1. gas-phase dissociative electron attachment e⁻ + GaMe2(NEtMe) → GaMe2 + NEtMe⁻: ωB97M-V//ωB97X-D3(BJ) (remark: not checked against measurements) thermochemical threshold energy at 0 K 2.80 eV
2. initially bare amorphous Al2O3, after replacing 9.9 O per nm² by 2 F each, reaction O(surface) + 2 HF(g) → 2 F(surface) + H2O(g), 1.11 nm² cell: RPA@PBEsol//r²SCAN+rVV10 (remark: not checked against measurements; a rebuilt layer, which a real surface needn't reach; one patch of a glass that a learned potential made; the slab may be too thin) mean reaction energy (from zero up to this coverage) -1.69 eV
3. monoclinic Ga2O3, W incorporated on the Ga sublattice, Ga site, CN = 6 (O), d_avg = 2.00 Å, M = 1 μB (q = +2), 2 μB (q = +1): DD-r²SCAN (remark: the host also self-traps holes; such values missed their lab check) emission width at 0 K (hole capture at charge +1) 0.57 eV
4. dissociation of adsorbed SiH(CH3)3 into adsorbed Si(CH3)3 and H on Mo(110): r²SCAN+rVV10//rev-vdW-DF2 (remark: not checked against measurements) reaction energy (each species adsorbed separately) -1.64 eV
5. dissociative attachment process e + C2H5Br → H + CH3CHBr⁻ in the gas phase, parent molecule: bromoethane: r²SCAN-D4//ωB97X-D3(BJ) (remark: not checked against measurements) thermochemical threshold energy at 0 K 3.39 eV
6. amorphous mixed oxide of indium, gallium and zinc in the atomic proportions 1:3:2, O atom (bonded to 3 Ga; 3.66 Å from the defect) at interstitial H (charge -1; as a hydroxyl; nearest metals Ga at 2.5 Å, Zn at 2.5 Å, Ga at 2.6 Å, In at 3.0 Å and Zn at 3.4 Å): r2SCAN (remark: such values missed their lab check; a learned potential made the glass; metals trap two of the electrons, and in HSE06 such forms are almost never as stable as charge +1) quadrupole coupling C_Q of ¹⁷O 5.35 MHz, field-gradient asymmetry η 0.53
7. C96H54 model of a-C:H at 36 at% H, one N2 molecule, at the diffusion bottleneck of one model cell, within a ring of 21 carbon atoms, centred 1.34 Å from the nearest atom of the undistorted glass, with a closest contact of 2.03 Å between N and H: transition-state theory on r²SCAN+rVV10 (remark: not checked against measurements; the glass is a bond-switching model; for the intact gas, which may also react with the glass; uncertain by an order of magnitude or more; a real film may be far more permeable) log10 of the permeability in mol/(m s Pa) (that cell's, dilute gas, 25 °C) -39.3, log10 of the permeability in mol/(m s Pa) (that cell's, dilute gas, 200 °C) -30.4, log10 of the permeability in mol/(m s Pa) (that cell's, dilute gas, 400 °C) -25.8
8. ZrCl (space group R-3m): r²SCAN+rVV10//rev-vdW-DF2 (remark: not checked against measurements) energy of formation -1.59 eV/atom; vs experiment: formation enthalpy -63 kcal/mol (single crystal, 298.15 K)
9. gaseous Ti(SiCl3)Cl3⁻, doublet, anion of: trichloro(trichlorosilyl)titanium: ωB97X-D3(BJ) lowest Hirshfeld spin population on one lone Cl on the central Ti 0.00, highest Hirshfeld spin population on one lone Cl on the central Ti 0.04
10. gas-phase reaction AuMe(PF3) → AuMe + PF3: PBE0-D3(BJ) (remark: this method missed its lab check) bond dissociation enthalpy at 298 K 146.8 kJ/mol, reaction entropy at 298 K and 1 bar 152 J/(mol K)
11. OH-terminated amorphous SiO2 (4.1 OH nm⁻²), reaction [C4H9O3P]H* + Hf(MeCp)2Me(OMe) → [C4H9O3P]Hf(MeCp)2(OMe)* + CH4 (Hf(MeCp)2Me(OMe) = methoxo(methyl)bis(methylcyclopentadienyl)hafnium) at a full inhibitor layer of butylphosphonic acid (bound by BuPO3H2 + OH* → PC4H10O3* + H2O; 3.4 per nm²), less one molecule per cell,, 1.45 nm² slab cell, gas phase at 10 Pa: transition-state theory on rev-vdW-DF2//r²SCAN+rVV10 (remark: not checked against measurements; from a constrained structure, not a true saddle; one patch of a glass that a learned potential made; the slab has a lower form; the true top may be higher; with estimated vibrations) Arrhenius activation energy of the reaction from the adsorbed state (250 °C) 0.72 eV, log10 of the rate constant of the reaction from the adsorbed state in s⁻¹ (250 °C) 4.3, log10 of the reverse rate constant in s⁻¹ (250 °C) -6.3, log10 of the reaction probability per collision (250 °C) -7.5
12. SiCl3F* on Si-terminated NbSi2(10-12): rev-vdW-DF2 zero-point energy change on adsorption 0.02 eV, net Bader charge on the adsorbate -0.05 e, work function change on adsorption (one adsorbate per 1.53 nm²) 0.06 eV, highest harmonic wavenumber of the adsorbate 899 cm-1
13. V2N (space group P-31m, No. 162), Cu_i diffusion: r2SCAN (remark: not checked against measurements) migration barrier (within the (001) plane) 1.26 eV, migration barrier (in all three dimensions) 2.19 eV, solution energy at the highest saddle (against bulk Cu) 6.08 eV
14. amorphous In-Ga-O with In:Ga = 1:5, O atom (neighbours Ga at 1.85 Å (which has 4 O), Ga at 1.93 Å (5 O), Ga at 1.99 Å (5 O); 1.76 Å from the defect) at an O vacancy (charge +1; the missing O was bonded to 3 Ga; nearest metals Ga at 1.5 Å, Ga at 2.4 Å, Ga at 2.7 Å, Ga at 2.8 Å and Ga at 3.1 Å): r2SCAN (remark: not checked against measurements; a learned potential made the glass; it may ionize in a larger cell; this form is never the stable one in HSE06) isotropic ¹⁷O hyperfine coupling -60.8 MHz, principal ¹⁷O hyperfine value (smallest in size) -54.6 MHz, principal ¹⁷O hyperfine value (middle in size) -54.6 MHz, principal ¹⁷O hyperfine value (largest in size) -73.0 MHz
15. In_B in free-standing monolayer h-BN: rev-vdW-DF2 (remark: such values missed their lab check) transition level above valence band (0/-1) 2.31 eV, transition level relative to the vacuum level (0/-1) -3.66 eV
16. dual cation-doped m-HfO2 (P21/c) with Al on 6.25% and Ti on 3.12% of cation sites and charge-compensating vacancies on 1.56% of O sites, zero external stress, random alloy modelled by one Hf29Al2TiO63 SQS: LDA mean static permittivity (at fixed strain) 17.8, lowest principal static permittivity (at fixed strain) 14.6, middle principal static permittivity (at fixed strain) 18.4, highest principal static permittivity (at fixed strain) 20.3
17. underdense amorphous InGaZnO4 of density 5.53 g/cm³, O atom (bonded to 3 Ga; 3.52 Å from the defect) at interstitial H (charge -1; as a hydroxyl; nearest metals Ga at 2.4 Å, Ga at 2.5 Å, Zn at 2.5 Å, Zn at 2.7 Å and In at 2.9 Å): r2SCAN (remark: not checked against measurements; a learned potential made the glass; metals trap two of the electrons, and in HSE06 such forms are almost never as stable as charge +1; includes a lasting rearrangement of the glass; without the cell's charged background, about 0.2 eV higher per unit of positive charge; with the core hole its sign may differ) initial-state O 1s binding-energy shift (relative to its element's mean in the defect-free film) 0.23 eV, initial-state O 1s binding-energy shift (relative to the same atom without the defect) -0.20 eV
18. reaction Rh(acac)(CO)* → Rh(acac)* + CO* on Al/Rh-terminated RhAl(110), acac: acetylacetonate: r²SCAN+rVV10//rev-vdW-DF2 (remark: the same calculation in rev-vdW-DF2 missed its lab check; an earlier saddle may be higher) activation barrier from the adsorbed reactant 0.43 eV
19. gas-phase silyl group transfer between Al(CH3)3 and SiH4 producing Al(SiH3)(CH3)2 and CH4: r²SCAN-D4//ωB97X-D3(BJ) (remark: not checked against measurements) activation enthalpy at 298 K (from separated reactants, singlet path) 100.8 kJ/mol
20. Ba7Al4Ge9 (space group Fmm2, No. 42), r2SCAN cell and atomic positions, with b > a > c: r²SCAN with spin–orbit coupling + Boltzmann transport with a constant mean free path (remark: the same calculation in r2SCAN missed its lab check; so anisotropic that a polycrystal's value can lie far from the mean) apparent carrier density from the size of the mean Hall coefficient at 295 K 1.22 ×10²² cm⁻³, Hall mobility at 295 K per nm of mean free path 0.815 cm²/(V s)
21. the gas-phase dissociative electron attachment e⁻ + AlOI → AlI + O⁻: PBE0-D3(BJ)//ωB97X-D3(BJ) (remark: not checked against measurements) thermochemical threshold energy at 0 K 2.89 eV
22. an isolated pair of neutral Mg and Ca atoms, lowest electronic state found, relative to the separate atoms: scalar-relativistic MP2 (remark: not checked against measurements) interaction energy (0.4 Å apart) 1120.9 eV, interaction energy (0.45 Å apart) 811.9 eV, interaction energy (0.5 Å apart) 597.2 eV, interaction energy (0.6 Å apart) 345.0 eV, interaction energy (0.7 Å apart) 217.5 eV, interaction energy (0.8 Å apart) 147.6 eV
23. Y/Ta co-doped tetragonal ZrO2 (P42/nmc) with 12.5% Y and 12.5% Ta on the cation sites, zero external stress, random alloy modelled by one Zr24Y4Ta4O64 SQS: PBEsol (remark: the same calculation in r2SCAN+rVV10 missed its lab check) mean static permittivity (at fixed strain) 37.8, lowest principal static permittivity (at fixed strain) 25.5, middle principal static permittivity (at fixed strain) 43.4, highest principal static permittivity (at fixed strain) 44.4
24. MoP (space group P-6m2, No. 187), unsupported Ø 1.58 nm nanowire with [2-1-10] axial orientation, made, Mo22P22 per period, 44 atoms in total: RPBE on rescaled r²SCAN geometries (remark: functionals differ widely on its moments) largest atomic magnetic moment 0.40 μB, lowest atomic magnetic moment (negative if opposed to the largest) -0.29 μB, net sum of the atomic magnetic moments (per 44-atom cell) 0.23 μB